Computed values

## reaction Ru(EtCp)2* + H* → Ru(EtCp)* + EtCpH* on Al-terminated RuAl(100) precovered with 13.6 H per nm², 1.61 nm² cell, EtCpH: 1-ethylcyclopentadiene
optB88-vdW//rev-vdW-DF2 results
remark: the same calculation in rev-vdW-DF2 missed its lab check on clean surfaces' barriers; only an estimate, as no saddle converged
activation barrier from the separately adsorbed reactants: 1.70 eV